Q: What does PBE0 give for monoclinic double perovskite Sr$_2$InNbO$_6$?
A: The formation energy is -2.72 eV/atom.